Si0.5Ge0.5(100)-(2×1), with one Cl on each dimer atom, etch step (*Si)2SiCl2 + Cl(g) → (*Si)SiCl3 + *Si• (Cl• breaking the Si-Si back bond; once the site has reacted with 1 Cl2), site Si initially bonded to Cl (2.04 Å), Cl (2.06 Å), Si (2.33 Å) and Si (2.34 Å), 1.22 nm² cell by rev-vdW-DF2//r2SCAN+rVV10 (remark: not checked against measurements; includes the strain of a crowded layer; its electronic state is in doubt; one random arrangement of the alloy; without the halogen atom's spin-orbit coupling) => reaction energy relative to the separated reactants, at the most favorable site found -2.30 eV
In-Zn-O in the amorphous phase (In:Zn at. ratio 5:1), O atom (bonded to 3 In; 3.75 Å from the defect) at interstitial H (charge -1; as a hydroxyl; nearest metals Zn at 2.2 Å, In at 2.4 Å, In at 2.5 Å, In at 2.7 Å and In at 3.1 Å) by r2SCAN (remark: not checked against measurements; a learned potential made the glass; the structure isn't a minimum in HSE06; it may ionize in a larger cell; metals trap two of the electrons, and in HSE06 such forms are almost never as stable as charge +1; includes a lasting rearrangement of the glass; without the cell's charged background, about 0.2 eV higher per unit of positive charge; with the core hole its sign may differ) => initial-state O 1s binding energy relative to the average for oxygen in the defect-free film -0.32 eV, initial-state O 1s core-level shift (CLS) from the same atom's binding energy in the pristine structure 0.19 eV
monoclinic HfO2 (P21/c), Ba on Hf's site next to a vacancy of O, on the O site with 3 Hf neighbours at a mean 2.08 Å, net spin 1 μB at charge -1 and 0 μB at charge -2 by HSE06 (remark: such energies were too low in their lab check) => vertical electron photoionization energy of the defect in charge state -2 1.51 eV
cobalt disilicide (Fm-3m), Ir randomly substituted for Co, 12.1 defects per 100 lattice sites, i.e. 36% of the Co sublattice by PBEsol (remark: a cell changed shape, which a film might not allow) => typical nearest-neighbor distance d(Ir–Ir) 3.65 angstrom, typical distance d(Ir–Co) to the closest Co atom 3.78 angstrom, typical distance d(Ir–Si) to the closest Si atom 2.40 angstrom, typical nearest-neighbor distance d(Co–Co) 3.73 angstrom, typical distance d(Co–Si) to the closest Si atom 2.27 angstrom, typical nearest-neighbor distance d(Si–Si) 2.56 angstrom
zircon-type ZrSiO4, Al-for-Si substitution complexed with an O vacancy defect (Al_Si–Vac_O), most stable configuration of each charge state by DD-r2SCAN (remark: not checked against measurements) => lowest principal value of the force dipole tensor at defect charge q = +1, Fermi level at the top of the valence band (positive when it dilates the crystal) -2.4 eV, middle eigenvalue of the elastic dipole tensor, charge state +1, E_F at the valence band maximum (positive for lattice expansion) 3.2 eV, highest principal component of the elastic dipole tensor, P_max (charge state +1, Fermi level at the valence band maximum, positive for expansion of the host) 14.7 eV
Rh(Me-amd)(CO)2 adsorbed on Rh(111) precovered with 15.9 Zn per nm², 1.57 nm² cell, Me-amd: N,N'-dimethylacetamidinate by rev-vdW-DF2 => shortest Rh-Zn distance (adsorbate Rh, surface Zn) 2.63 angstrom, shortest N-Zn distance (adsorbate N, surface Zn) 2.18 angstrom, longest Rh-N bond length in the adsorbate 2.21 angstrom, longest C-N bond length in the adsorbate 1.47 angstrom, r(C–C) within the adsorbate 1.50 angstrom, longest Rh-C bond length in the adsorbate 1.91 angstrom
Si3N4 on the polar faces of Al0.25Ga0.75N, N atom (bonded to 2 Si at 1.73 to 1.76 Å and 1 Al at 1.95 Å; 0.0 Å from the defect's centre; 1.1 Å into the amorphous Si3N4 from the interface at the metal face (0001) of Al0.25Ga0.75N) at an N dangling bond (backed by two Si and one Al) (charge 0; spin moment 1 μB; 1.1 Å into the amorphous Si3N4 from the interface at the metal face (0001) of Al0.25Ga0.75N) in a stack by HSE06 (remark: one small model of the interface; the carrier is trapped on other atoms nearby) => ground-state IAO charge of N -1.04 e
sapphire (aluminium oxide), Y-for-Al substitution complexed with a Zr-for-Al substitution (Y_Al–Zr_Al), charge 0, spin 1/2, about C3 symmetry, nucleus: O with 3 Al at 1.81 to 1.96 Å and 1 Y at 2.08 Å, 4.07 Å from the atom with the most spin, mean of 3 alike by HSE06 => ¹⁷O A_iso -1.52 MHz, A_dip(¹⁷O) (A∥ = A_iso + 2A_dip) -0.65 MHz, ¹⁷O C_Q 3.30 MHz, η_Q 0.75, N↑ − N↓ in the atom's Voronoi cell 0.005 electrons, p contribution to the site's PAW-sphere spin magnetisation 0.002 electrons
second intermediate in the aqueous cleavage of the Si-O bond of SiF3-OAl(OH)2(H2O) (a cluster model of a silicate of Al) by acid hydrolysis with H3O⁺, 3 further explicit waters, etchant at 1 mol/L, associative path; at this point: adduct by B3LYP-D4/C-PCM => Si-O bond distance (bond to the leaving group) 1.791 angstrom
trimolybdenum silicide (Pm-3n), interstitial Au (Au_i) diffusion by r2SCAN => QTAIM charge of Au in the ground-state configuration -1.32 e, magnetic moment of Au in the lowest-energy state 0 μB, defect relaxation volume in the ground state 26.1 Å3, shortest Au-Si distance in the lowest-energy state 2.38 angstrom, shortest Au-Mo distance in the lowest-energy state 2.74 angstrom
wurtzite aluminium nitride (P63mc), O-for-N substitution complexed with a Zr-for-Al substitution (O_N–Zr_Al), charge 0, spin 1, about Cs symmetry, nucleus: Al with 4 N at 1.87 to 1.91 Å, 2.9 Å from the atom with the most spin, mean of 2 alike by DD-PBE0 on HSE06 geometries (remark: the ground state is unsure) => e²qQ/h of ²⁷Al -2.48 MHz, N↑ − N↓ in the atom's Voronoi cell 0.049 electrons
reaction Ru(PhEt)* + O* → Ru* + cyclo[C(CH2CH3)CH(O)CHCHCHCH]* on Ru(10-15), PhEt: ethylbenzene by harmonic transition-state theory on RPBE//rev-vdW-DF2 (remark: an adsorbate's ring lies on the surface, and has nearly left its metal; the barrier may be too low, as DFT didn't follow the whole path; a much lower path may exist; only an estimate, as no saddle converged) => log10(k_f/s⁻¹) at 200 °C, per site at unit coverages -13.9, log10(k_f/s⁻¹) at 300 °C, per site at unit coverages -8.9, log10(k_f/s⁻¹) at 400 °C, per site at unit coverages -5.5
SnO2 (bulk) (P42/mnm), etch reaction SnO2(s) + 4 iPrOH(g) → Sn(OiPr)4(g) + 2 H2O(g) by r2SCAN+rVV10 => energy of the overall reaction per atom removed 1.88 eV
ordered AlSb0.125As0.875 (F-43m, No. 216), substitutional Bi on the Al site, ordered alloy, 16e site, 4 As neighbours at a mean 2.48 Å, most favourable growth conditions, Δμ_Bi = 0 eV and Δμ_Al = -0.51 eV relative to the elements by r2SCAN with HSE06 band edges (remark: not checked against measurements) => formation energy at the VBM for charge state +2 1.05 eV, formation energy at the VBM for charge state +1 1.19 eV, formation energy at the VBM for charge state 0 1.92 eV, formation energy at the VBM for charge state -2 6.01 eV, energy of defect formation with the Fermi level at the gap centre 1.92 eV
indium gallium zinc oxide (P2/m), Mn-for-Ga substitution (Mn_Ga), Ga and Zn ordered in rows, charge -1, spin 5/2, about Cs symmetry, nucleus: In with 6 O at 2.15 to 2.22 Å, 3.63 Å from the atom with the most spin, mean of 2 alike by HSE06 => quadrupolar coupling constant C_Q of ¹¹⁵In 164 MHz, η_Q 0.57, N↑ − N↓ in the atom's Voronoi cell 0.002 electrons, s-orbital spin population in the atom's PAW sphere 0.002 electrons, p contribution to the site's PAW-sphere spin magnetisation 0.001 electrons
cubic boron monoarsenide, As-on-B antisite defect complexed with an As-on-B antisite defect (As_B–As_B), most stable configuration of each charge state by DD-r2SCAN (remark: the spin is unsure; the pair may not be bound; not checked against measurements) => transition level ε(+2/+1) measured from the VBM 0.68 eV, d(E_T − E_V)/dp, +2/+1 level -8 meV/GPa, pressure coefficient of the (+2/+1) transition level relative to the conduction band, as depth below the CBM 1 meV/GPa
Ge(100)-(2×1):Br with one Br per dimer atom, etch step (*Ge)2(*GeBr)GeBr + NH3(g) → (*Ge)2(*GeBr)Ge(NH2) + HBr(g) (NH3 replacing Br), simulation box with 1.28 nm² in-plane area by r2SCAN+rVV10 => Δμ per cell along the outward normal (final minus initial surface, any gaseous product removed) 0.14 e Å
excess Ir atom in non-crystalline Sc2O3, total charge +3, E_F halfway between the band edges, sample mean over cells with the metal at each cell's lowest-energy site by r2SCAN (remark: not checked against measurements; a learned potential made the glass) => E_sol vs. bulk Ir 3.53 eV, solution energy relative to a free iridium atom -3.57 eV
V_Si + 3 H near the Si2N2O/Si(001) interface, 3.5 Å deep in Si, measured from interface 1 by HSE06 (remark: one site in one model; includes a wider rearrangement of the stack; not checked against measurements) => binding energy (positive if bound) relative to 3 separate atoms of interstitial H 8.4 Å into the Si (Fermi level at the CBM of Si) 7.09 eV
4H-SiC (P63mc), N on C's site next to N on C's site, 4H polytype, charge 0, on the C site with 4 Si at 1.89 Å and the C site with 4 Si at 1.88 to 1.90 Å by r2SCAN (remark: such values missed their lab check) => initial-state contribution to the C 1s XPS binding-energy shift from the pristine crystal, averaged over 2 atoms 2.5 Å from the defect centre 0.18 eV, initial-state contribution to the C 1s XPS binding-energy shift from the pristine crystal, averaged over 2 atoms 3.9 Å from the defect centre -0.03 eV, initial-state contribution to the C 1s XPS binding-energy shift from the pristine crystal, averaged over 2 atoms 4.1 Å from the defect centre 0.10 eV, C 1s binding energy shift relative to defect-free bulk in the initial-state approximation (single atom 4.3 Å from the defect centre) -0.19 eV, C 1s binding energy shift relative to defect-free bulk in the initial-state approximation (single atom 4.4 Å from the defect centre) 0.04 eV
α-cristobalite SiO2(101) with 4.9 single silanols per nm², band of the symmetric C-H stretch of CH3 bonded to Al (3 modes per cell) at the reacting site after the step O-SiMe3* + [AlMe2(OiPr)]2 → O-Al2Me3(OiPr)2* + SiMe4 (earlier: SiMe3(NMe2) binds at O-H and loses NMe2 as HNMe2), 1.6 nm² cell by PBEsol (remark: the product may have lower forms) => mean bond distance of the stretching bonds 1.106 angstrom
In-Zn-O in the amorphous phase (In:Zn at. ratio 1:3), Zn atom (neighbours O at 1.99, 2.03, 2.03 and 2.06 Å; nearest metal Zn at 2.78 Å; 2.34 Å from the defect) at interstitial H (charge +1; as a hydroxyl; nearest metals Zn at 2.3 Å, Zn at 2.4 Å, Zn at 2.5 Å, Zn at 2.8 Å and In at 3.3 Å) by LAK ΔSCF on r2SCAN geometries (remark: not checked against measurements; a learned potential made the glass; includes a lasting rearrangement of the glass; without the cell's charged background, about 0.2 eV higher per unit of positive charge) => Zn 2p core-level binding energy shift relative to the Zn average in the defect-free film 0.31 eV
OH/NH-terminated β-Si3N4(0001) (6.0 OH/nm², 6.0 NH/nm²), etch step (*N)2(*NH)SiF + HCl(g) → (*N)2SiClF···*NH2 (HCl adding across the Si-N back bond (to *NH)), simulation box with 1.50 nm² in-plane area by RPBE//r2SCAN+rVV10 (remark: not checked against measurements; the surface is metastable, as it has a lower form) => initial-state adsorption energy E_ad (negative for binding) -0.04 eV
RuTi (Pm-3m), Pd-for-Ti substitution (Pd_Ti) by r2SCAN => Pd Bader charge -0.64 e, magnetic moment on the Pd atom 0 μB, V_rel 0.3 Å3, shortest palladium-ruthenium distance 2.75 angstrom, shortest palladium-titanium distance 2.95 angstrom
rock salt-type GaN:Sr,Hf (4.17% Sr, 4.17% Hf, relative to all cations), zero external stress, random alloy modelled by one Ga44Sr2Hf2N48 SQS by r2SCAN+rVV10 => unit-cell volume per cation site 19.63 Å3
Nb at the coincidence boundary between Ru (0001) and WC-prototype TaN (0001) terminated by Ta, 1 solute per 1.01 nm², 16:13 surface unit cell match, twist angle 13.9°, TaN strain 2.2% and 2.2% by r2SCAN (remark: not checked against measurements; an idealized interface, with no sites tried inside the TaN; the host has moments that may be an artifact; the conductor would break within itself first) => solute free-surface segregation energy, TaN fracture surface vs bulk Ru substitutional site (negative if favourable) 0.93 eV
a-InGaZnO (In:Ga:Zn = 5:1:6), O atom (neighbours Ga at 2.00 Å (which has 5 O), Zn at 2.01 Å (4 O), In at 2.06 Å (4 O), Zn at 2.06 Å (4 O); 1.72 Å from the defect) at an O vacancy (charge +2; the missing O was bonded to 2 In and 2 Zn; nearest metals Zn at 2.2 Å, In at 2.2 Å, Zn at 2.6 Å, In at 2.6 Å and Ga at 3.3 Å), broadening of 1 eV, energy axis shifted so the ZnO peak matches experiment by r2SCAN with a full core hole (remark: such values missed their lab check; a learned potential made the glass) => leading-edge position of the O K-edge XAS at σ_abs = 0.25 Mb 531.70 eV, normalized first moment of the O K-edge XAS spectrum over 528–548 eV 538.36 eV, oxygen K-edge absorption peak energy (1st of 2 peaks) 535.5 eV, hν at the 2nd of 2 O K-edge absorption maxima 541.4 eV
MgO (Fm-3m), Co migration by the interstitial mechanism, path: the lowest for long-range travel, charge +1 by r2SCAN (remark: a rival form or path lies close; the supercell may bias an open shell's anisotropy; not checked against measurements) => strain derivative of the migration barrier for biaxial strain in the (001) plane (tensile positive), minimum over orientations -227 meV/%, dE_m/dε for in-plane biaxial strain, (001) plane (ε > 0 in tension, max. over orientations) 98 meV/%, (∂E_m/∂ε)_min over orientations, uniaxial stress along [110], tension positive -151 meV/%, max. dE_m/dε over orientations (uniaxial stress ∥ [110], tensile ε > 0) 72 meV/%
Sn-substituted AlN (P63mc, Al-site dopant fraction 1.39%, dopant density 6.7×10²⁰ cm⁻³), periodic dopants in charge state q = 0, undoped lattice parameters from r2SCAN, w/o SOC by r2SCAN (remark: not checked against measurements) => calculated bandgap of the undoped material 4.882 eV, calculated lowest unoccupied minus highest occupied band energy in the doped supercell over the k-point set 0.583 eV
Hf(NH)Br4 adsorbed on Hf/N-terminated HfN(100) by rev-vdW-DF2 => shortest Hf-N distance (adsorbate Hf, surface N) 2.34 angstrom, minimum Hf(ads)-Hf(surf) bond distance 3.20 angstrom, shortest Br-Hf distance (adsorbate Br, surface Hf) 2.70 angstrom, shortest N-Hf distance (adsorbate N, surface Hf) 2.07 angstrom, longest Hf-Br bond length in the adsorbate 2.88 angstrom, Hf–N bond length in the adsorbate 1.99 angstrom
initially clean Cu(111) with 27.3 H atoms added per nm², recoil ejection of H from the surface, momentum imparted along the outward normal to the topmost atom, H, held to the surface by 3 H-Cu bonds, 0.66 nm² surface cell at 0 K by RPBE on r2SCAN geometries (remark: the same calculation in r2SCAN missed its lab check on differences between elements' cohesive energies) => neutral H removal energy at frozen geometry 2.17 eV
Ru2Al3 (I4/mmm), Re migration by the vacancy mechanism, on Al's site, paired with a vacancy of Al, rich limits set by the pure elements or spontaneous vacancies, ignoring other compounds by RPBE on r2SCAN geometries (remark: the same calculation in r2SCAN missed its lab check; diffusion in real samples may be far faster) => Ru-rich activation energy for diffusion via equilibrium vacancies 2.46 eV, Al-rich activation energy for diffusion via equilibrium vacancies 3.58 eV